Task: estimate the PBEsol on HSE06 geometries result for the oxygen-oxygen pair (OC–OC) in 4H-SiC (space group P6$_{3}$mc, No. 186) (4H polytype, charge -1, spin 1/2, on the hexagonal site of C and the hexagonal site of C, about C1 symmetry, nucleus: Si with 1 O at 1.67 Å, 2 C at 1.87 to 1.88 Å and 1 Si at 2.35 Å, 2.92 Å from the atom with the most spin).
Answer: site spin magnetisation (Voronoi-cell integration) 0.048 electrons

Task: estimate the PBEsol on HSE06 geometries result for an interstitial iridium atom ($\mathrm{Ir_{i}}$) in diamond cubic Si (space group Fd$\bar{3}$m, No. 227) (charge 0, spin 1/2, about Cs symmetry, nucleus: Si with 4 Si at 2.35 to 2.36 Å, 8.12 Å from the atom with the most spin, mean of 2 alike).
Answer: site spin magnetisation (Voronoi-cell integration) 0.011 electrons

Q: What does DFT-HSE06 give for Co on Ga's site in wurtzite GaN (space group P63mc) (charge -1, spin 3/2, about C3v symmetry, nucleus: Co with 4 N at 2.02 to 2.03 Å, part of the defect and with the most spin)?
A: The site spin magnetisation (Voronoi-cell integration) is 2.666 electrons, the integrated s spin density inside the atomic PAW sphere is 0.012 electrons, the p contribution to the site's PAW-sphere spin magnetisation is 0.068 electrons and the atomic d spin population ρ$_{d}$ (PAW sphere) is 2.523 electrons.

Task: estimate the DD-PBE0 on HSE06 geometries result for an iron substitutional on hafnium (FeHf) in HfZrO$_{4}$ (space group Pc, No. 7) (polar orthorhombic phase, Hf and Zr in alternate (001) planes, charge -1, spin 5/2, about C1 symmetry, nucleus: Zr with 7 O at 2.02 to 2.29 Å, 3.59 Å from the atom with the most spin).
Answer: site spin magnetisation (Voronoi-cell integration) 0.008 electrons

Task: estimate the r²SCAN on HSE06 geometries result for Zn on Ga's site next to Zn on Ga's site in InGaZnO4 (space group P2/m) (Ga and Zn ordered in rows, charge +1, spin 3/2, about Cs symmetry, nucleus: O with 2 Ga at 1.91 to 2.15 Å and 2 Zn at 1.98 to 2.01 Å, 4.32 Å from the atom with the most spin, mean of 2 alike).
Answer: site spin magnetisation (Voronoi-cell integration) 0.062 electrons

Task: estimate the r²SCAN on HSE06 geometries result for a niobium substitutional on silicon (NbSi) in quartz (SiO$_{2}$) (space group P3$_{2}$21, No. 154) (charge -1, spin 1, about C2 symmetry, nucleus: Si with 4 O at 1.58 to 1.63 Å, 3.17 Å from the atom with the most spin, mean of 2 alike).
Answer: site spin magnetisation (Voronoi-cell integration) 0.003 electrons

Task: estimate the DFT-HSE06 result for the vacancy-hydrogen pair ($\mathrm{V_{N}}$–$\mathrm{H_{i}}$) in β-Si$_{3}$N$_{4}$ (space group P6$_{3}$/m, No. 176) (charge -1, spin 1/2, on the N site with 3 Si at a mean 1.74 Å, about C1 symmetry, nucleus: Si with 4 N at 1.71 to 1.74 Å, 5.48 Å from the atom with the most spin) (remark: this charge is never the stable one).
Answer: site spin magnetisation (Voronoi-cell integration) 0.011 electrons, integrated s spin density inside the atomic PAW sphere 0.004 electrons, p contribution to the site's PAW-sphere spin magnetisation 0.005 electrons and atomic d spin population ρ$_{d}$ (PAW sphere) 0.001 electrons

Q: What does r²SCAN on HSE06 geometries give for the fluorine-vacancy pair (FO–VZn) in B4 ZnO (charge +1, spin 1, about Cs symmetry, nucleus: F with 3 Zn at 2.05 to 2.06 Å, part of the defect, 3.61 Å from the atom with the most spin)?
A: The site spin magnetisation (Voronoi-cell integration) is 0.001 electrons.

Task: estimate the r²SCAN on HSE06 geometries result for a ruthenium substitutional on hafnium (RuHf) in monoclinic HfO$_{2}$ (space group P2$_{1}$/c, No. 14) (charge -3, spin 1/2, about C1 symmetry, nucleus: O with 3 Hf at 2.04 to 2.13 Å, 3.14 Å from the atom with the most spin) (remark: this charge is never the stable one).
Answer: site spin magnetisation (Voronoi-cell integration) 0.005 electrons

Q: What does DD-PBE0 on HSE06 geometries give for the silicon vacancy (VSi) in zinc-blende SiGe (space group F$\bar{4}$3m, No. 216) (an ordered alloy, charge -2, spin 1, about C3v symmetry, nucleus: Ge with 3 Si at 2.41 to 2.44 Å, with the most spin, mean of 3 alike) (remark: the ground state is unsure)?
A: The site spin magnetisation (Voronoi-cell integration) is 0.261 electrons.

Q: What does PBEsol on HSE06 geometries give for the germanium-vacancy pair (GeAl–VAl) in alpha-Al$_{2}$O$_{3}$ (space group R$\bar{3}$c, No. 167) (charge +1, spin 3/2, about C3 symmetry, nucleus: Al with 6 O at 1.79 to 2.04 Å, 1.94 Å from the atom with the most spin, mean of 3 alike) (remark: a state with opposed spins is lower; the ground state is unsure)?
A: The site spin magnetisation (Voronoi-cell integration) is -0.005 electrons.

Q: What does DFT-HSE06 give for a copper substitutional on zirconium (CuZr) in monoclinic ZrO$_{2}$ (charge 0, spin 1/2, about C1 symmetry, nucleus: Zr with 7 O at 2.04 to 2.27 Å, 4.74 Å from the atom with the most spin)?
A: The site spin magnetisation (Voronoi-cell integration) is 0.001 electrons.